## the reaction HCOOH* → CHOH* + O* on Ru(0001) precovered with 1.9 (EtCp) per nm², 1.59 nm² cell
harmonic transition-state theory on RPBE//rev-vdW-DF2 results
log10 k_fwd (s⁻¹) at 200 °C: -0.5
log10 k_fwd (s⁻¹) at 300 °C: 1.7
log10 k_fwd (s⁻¹) at 400 °C: 3.3

## the reaction Mo((CH3)3CN)* → Mo(CH3C(CH2)(CH3)N)* + H* on Mo(111)
harmonic transition-state theory on optB88-vdW//rev-vdW-DF2 results
remark: the same calculation in rev-vdW-DF2 missed its lab check on barriers
log10 k_fwd (s⁻¹) at 200 °C: 4.9
log10 k_fwd (s⁻¹) at 300 °C: 6.2
log10 k_fwd (s⁻¹) at 400 °C: 7.2
log10 of the reverse reaction rate per site in s⁻¹ at unit coverages and 300 °C: 5.0